An O atom (neighbours In at 2.14 Å (which has 6 O), In at 2.17 Å (6 O), In at 2.20 Å (6 O)) in a-In–Ga–Zn–O with cation ratio In:Ga:Zn = 10:1:1 (non-defective cell, melt-quench realization 1, spectrum broadened by 1 eV, photon energies calibrated using the experimental ZnO peak) was studied in r2SCAN with half a core hole (remark: not checked against measurements; a learned potential made the glass), where its cross section at the 1st of 3 maxima in the O K-edge NEXAFS spectrum equals 1.26 Mb, its O K-edge XAS peak cross-section (peak 2 of 3) equals 1.02 Mb and its O K-edge XAS peak height (absolute cross section, 3rd of 3 peaks) equals 0.41 Mb.
Within rev-vdW-DF2, SiH₃CH₃* -> SiH₂CH₃* + H* on RhSi(011) with the MnP structure, Si-terminated, in the b < a < c setting (remark: this method missed its lab check) is found to have a transition-state energy relative to the adsorbed reactant of 0.05 eV and a saddle-point energy with respect to the gaseous reactant of -0.44 eV.
Within RPBE + transition-state theory with r2SCAN vibrations, Al3Y (P63/mmc) (stoichiometric crystal) (remark: the same calculation in r2SCAN missed its lab check on diffusion in compounds; a lower path may exist) is found to have a local Arrhenius slope −k_B ∂ln D/∂(1/T) at 300 °C for net-transport, non-tracer D of whole formula units along c of 4.42 eV, a lg(D_∥c/(cm²/s)) for net, non-tracer transport of complete formula units, T = 100 °C of -56.9, a lg(D_∥c/(cm²/s)) for net, non-tracer transport of complete formula units, T = 300 °C of -36.0 and a lg(D_∥c/(cm²/s)) for net, non-tracer transport of complete formula units, T = 400 °C of -30.2.
α-PbO₂-type TiO₂ with 4 F substituted for O and 1 Ti vacancy per 16 formula units (lowest-energy config. found, stress σ = 0) was studied in HSE06 on r2SCAN+rVV10 geometries (remark: the same calculation in r2SCAN+rVV10 missed its lab check; these methods wrongly put other TiO2 phases below rutile; the α-PbO2-type cell's phonons weren't tested), where its energy relative to rutile equals -0.7 meV per formula unit.
Within a collision-limit estimate on PBE0-D3(BJ) with Lindemann falloff, the gas-phase reaction MoO2I2 → MoO2I + I (remark: not checked against measurements) is found to have a log10 of the upper-bound first-order rate constant (s⁻¹) at 300 °C under 100 Pa of N₂ of -10.5.
Within HISS, F on O's site in amorphous In-Ga-Zn oxide (In:Ga:Zn = 1:2:1) (at an O site originally bonded to Ga at 1.82 Å, Ga at 1.85 Å, Ga at 2.09 Å, Fermi level at the conduction band minimum, against ½F2 and ½O2) (remark: a learned potential made the glass; not checked against measurements; one site in one model; the ion has left its site, so it's more like an interstitial near a neutral vacancy) is found to have a formation energy of the defect in the -1 charge state of -0.40 eV.
WFCl₃⁻(g) → WCl₃(g) + F⁻(g) was studied in ωB97M-V//ωB97X-D3(BJ) (remark: not checked against measurements), where its reaction energy for dissociation at 0 K equals 4.05 eV.
Within DFT (PBEsol), rutile TiO2 ((111) film at -2% biaxial strain, space group Cm, the ideal rutile cell's axes a ≤ b) (remark: not checked against measurements; functionals disagree on whether it's polar; the cell is polar, so this may be a frozen ferroelectric's response; its symmetry isn't settled; undoped rutile TiO2 comes out much too soft) is found to have an ionic polarisation (point-charge model, formal valences) of 6.2 μC/cm2.
Within binary-encounter-Bethe (BEB) theory on Hartree-Fock orbitals with an ωB97M-V threshold, gaseous SnMeI3 (name: triiodo(methyl)tin) (remark: not checked against measurements) is found to have a total electron impact ionisation cross-section at 70 eV of 21.3 Å², a total electron impact ionisation cross-section at 100 eV of 19.5 Å², a total electron impact ionisation cross-section at 200 eV of 14.2 Å², a total electron impact ionisation cross-section at 500 eV of 7.80 Å² and a total electron impact ionisation cross-section at 1000 eV of 4.60 Å².
Within HSE06-D3(BJ)//r2SCAN+rVV10, the reaction Co* + en(g) → Co(en)* (en = ethylenediamine) at a top Co atom (originally bonded to 5 Cl) on CoCl₂ surface with (101̄4) orientation (A = 1.49 nm² per surface cell) (remark: not checked against measurements) is found to have an energy change on ligand uptake of -1.83 eV.
Within DD-r2SCAN, a Si-on-N antisite adjacent to a vacancy on the N sublattice in β-Si₃N₄ (P6₃/m, No. 176) (at N sites with 3 Si neighbors (average 1.73 Å) and 3 Si neighbors (average 1.74 Å), spin moment 0 μB in the +2 charge state and 1 μB in the +1 charge state, with the +2 charge state in a metastable structure) is found to have a ΔQ in the one-dimensional configuration coordinate diagram (+2/+1) of 2.15 amu^½ Å and a max. atomic displacement, +2/+1 of 0.28 Å.
[Ga(H₃SiO₄)(H₂O)₅]2+ in water (octahedral, singlet, ligand bound by 1 O, protonated at O ×3; ligand, in any protonation state: silicate) was studied in ωB97M-V/SMD//B3LYP-D4 with no outer waters, where its Ga–O(ligand) WBI equals 0.59, its smallest Wiberg bond order among the Ga–OH2 bonds equals 0.37 and its largest Wiberg index between gallium and any aqua ligand equals 0.38.
Within a collision-limit estimate on ωB97M(2)//PBE0-D3(BJ), the gas-phase reaction BMe3 → BMe2 + Me (remark: not checked against measurements) is found to have a common logarithm of an upper bound on the high-pressure-limit rate constant in s⁻¹ at 200 °C of -29.5, a common logarithm of an upper bound on the high-pressure-limit rate constant in s⁻¹ at 300 °C of -21.0 and a common logarithm of an upper bound on the high-pressure-limit rate constant in s⁻¹ at 400 °C of -15.0.
Within B2GP-PLYP-D3(BJ)//ωB97X-D3(BJ), the gas-phase dissociative electron attachment e⁻ + B(tBu)Cl2 → BCl2⁻ + tBu (remark: not checked against measurements) is found to have a 0 K thermochemical threshold energy of 2.84 eV.
Within DFT (r2SCAN), an O atom (bonded to 1 In and 2 Ga; 2.74 Å from the defect) at interstitial H (charge -1; as a hydroxyl; nearest metals In at 2.6 Å, In at 2.6 Å, Ga at 2.6 Å, In at 3.0 Å and In at 3.1 Å) in a-In–Ga–Zn–O with cation ratio In:Ga:Zn = 2:1:1 (remark: not checked against measurements; a learned potential made the glass; it may ionize in a larger cell; metals trap two of the electrons, and in HSE06 such forms are almost never as stable as charge +1; includes a lasting rearrangement of the glass; without the cell's charged background, about 0.2 eV higher per unit of positive charge; with the core hole its sign may differ) is found to have a ΔE_B(O 1s, initial state) with respect to the pristine-film O average of 0.43 eV and an initial-state contribution to the O 1s binding energy shift, referenced to the same atom with no defect present of -0.02 eV.
AlClI₂(ads) → AlI₂(ads) + Cl(ads) on Al-terminated γ-TiAl(110) was studied in r2SCAN+rVV10//rev-vdW-DF2 (remark: this method puts whole depositions too far uphill; the slab's lower magnetic state isn't used), where its ΔE_rxn (species adsorbed separately) equals 0.12 eV.
Within r2SCAN+rVV10, a free-standing (112) slab of tetragonal (P42/nmc) ZrO₂ with 8 cation layers (Miller indices referred to a 3.6 × 3.6 × 5.2 Å cell, NH substituted for O, 1 per 37 Å² surface cell on each side) (remark: the same calculation in HSE06 missed its lab check; it may have no barrier to the lower form; sensitive to the arrangement of H; only metastable; the k-mesh can miss a band edge) is found to have a mean bulk-based ionization potential (IP) of the top and bottom surfaces of 7.14 eV.
gaseous OsO2(SiH3O)2 was studied in ωB97X-D3(BJ), where its electric dipole moment equals 1.97 D.
Si on Hf's site next to a vacancy of Hf in monoclinic HfO2 (P21/c) (in the lowest form on its migration path) was studied in hybrid DFT (HSE06) (remark: a rival form or path lies close; not checked against measurements), where its Ω_rel for q = -4 with E_F at the valence-band maximum equals 10.4 Å^3 and its defect relaxation volume in charge state -4 at E_F = E_CBM equals 10.2 Å^3.
Within LC-ωPBE-D3(BJ)/SMD//B3LYP-D4, the aqueous-phase H₂O₂/HF oxidation of the Si–Si bond in a Si(SiH₃)F₂-SiH₃ cluster representing silicon (3 more explicit waters, c(etchant) = 1 mol/L, etchant preassembled, oxidation in multiple steps) (remark: this method missed its lab check) is found to have a maximum Gibbs energy rise from the reactants or any minimum to a later transition state at 25 °C of 83.8 kJ mol⁻¹ and a per-bond log10 TST rate (rate in s⁻¹) for 1 M preassociated etchant at T = 25 °C of -1.9.
Ta(CH₃O)₂(NH)* → Ta(CH₃OH)(CH₃O)N* on the N-terminated ε-TaN(101̄1) surface was studied in RPBE//rev-vdW-DF2, where its transition-state energy relative to the adsorbed reactant equals 1.90 eV.
Within HSE06 on r2SCAN geometries, a Ga atom (bonded to 4 O at 1.82 to 1.89 Å) (the 3rd highest in coupling of 3 such) in amorphous gallium-zinc oxide (1:1 Ga:Zn) (pristine, quenched model 1) (remark: such values missed their lab check; a learned potential made the glass) is found to have a ⁷¹Ga C_Q of -17.9 MHz.
A F substitutional on C in 4H-SiC (P6₃mc, No. 186) (4H polytype, charge 0, spin 1/2, on the quasi-cubic site of C, about Cs symmetry, nucleus: C with 4 Si at 1.83 to 1.89 Å, 1.83 Å from the atom with the most spin, mean of 2 alike) was studied in r2SCAN on HSE06 geometries (remark: in a test radical the isotropic part was over 25% off the all-electron value), where its ¹³C Fermi contact term a equals 25.8 MHz and its ¹³C anisotropic hyperfine parameter b (A∥ = a + 2b) equals 2.35 MHz.
Within CCSD(T)//ωB97X-D3(BJ), gaseous CoF2Cl (name: chlorodifluorocobalt) (remark: not checked against measurements) is found to have a first vertical ionization energy of 12.28 eV, a vertical electron affinity EA_v of 3.75 eV and an AEA of 4.03 eV.
Ir₃MgSi₇ (R3̄c, No. 167) (at the r2SCAN equilibrium geometry) was studied in r2SCAN + Boltzmann transport with a constant mean free path (remark: not checked against measurements), where its [ρ(B) − ρ(0)]/ρ(0) (orbital, B ⊥ J, mean of three axes, Bλ = 100 T nm) equals 1.7 %, its [ρ(B) − ρ(0)]/ρ(0) (orbital, B ⊥ J, mean of three axes, Bλ = 1000 T nm) equals 29 %, its longitudinal orbital magnetoresistance Δρ/ρ at Bℓ = 100 T nm, averaged over three axes equals 0.86 % and its longitudinal orbital magnetoresistance Δρ/ρ at Bℓ = 1000 T nm, averaged over three axes equals 13 %.
A N substitutional on O in theta-Al₂O₃ (charge +2, spin 1/2, on the O site with 3 Al at a mean 1.83 Å, about C1 symmetry, nucleus: O with 3 Al at 1.76 to 1.87 Å, 2.56 Å from the atom with the most spin) was studied in hybrid DFT (HSE06), where its ¹⁷O A-tensor eigenvalue of smallest magnitude equals -2.79 MHz, its oxygen-17 hyperfine interaction tensor eigenvalue with the middle absolute value equals -2.85 MHz, its oxygen-17 hyperfine interaction tensor eigenvalue farthest from zero equals -16.8 MHz and its core contribution to the ¹⁷O Fermi contact term equals 3.40 MHz.
splitting of chemisorbed SiH₂I into adsorbed SiHI and a hydrogen adatom on Si-terminated WSi₂(112) with the tetragonal structure was studied in r2SCAN+rVV10//rev-vdW-DF2 (remark: not checked against measurements), where its ΔE_rxn (species adsorbed separately) equals -0.59 eV.
[MoO₃(C₆H₅O)(OH)]²⁻(aq) (trigonal bipyramidal, singlet, ligand bound by 1 phenolic O; ligand, in any protonation state: phenolate) was studied in B3LYP-D4/C-PCM with no outer waters, where its bond length from Mo to the ligand's phenolic O equals 2.114 Å, its bond distance between molybdenum and the oxo oxygen equals 1.761 Å and its Mo–OH bond length equals 2.021 Å.
Within B2GP-PLYP-D3(BJ)//ωB97X-D3(BJ), gaseous ZnEt(OH) (name: ethyl(hydroxo)zinc) (remark: not checked against measurements) is found to have a first vertical ionization energy of 9.99 eV and an adiabatic ionization energy of 9.33 eV.
Within DFT (r2SCAN), a Ga atom (bonded to 4 O at 1.80 to 1.86 Å) in a-In–Ga–Zn–O with cation ratio In:Ga:Zn = 4:2:3 (pristine, quenched model 6) (remark: such values missed their lab check; a learned potential made the glass) is found to have a ⁷¹Ga C_Q of 15.1 MHz and an EFG asymmetry parameter η of 0.21.
A surface O atom (bonded to C of the adsorbate; 1.9 Å above the adsorbate-free surface's top heavy atom) beside reacted CF (split into CO (with O from the slab, on Ru) and F (on Ru)) on Ru(0001)-p(2×2)-O (θ = 1/4, hcp sites) (at a coverage of 0.99/nm²) was studied in r2SCAN on r2SCAN+rVV10 geometries (remark: other products may be lower), where its ground-state QTAIM charge of O equals -1.13 e and its final-state Bader charge of O, including the core-hole charge equals -0.71 e.
Within DFT (LDA), perovskite SrHfO3 with 1 Y for Hf and 1 F for O in 8 formula units (lowest arrangement found, stress-free, space group P1, pseudocubic axes a ≤ b ≤ c, single domain at 0 K and fixed strain) (remark: the same calculation in r2SCAN+rVV10 missed its lab check) is found to have a lowest principal static k-value of 24.4, an intermediate principal static dielectric constant of 25.3 and a maximum principal static relative permittivity of 30.8.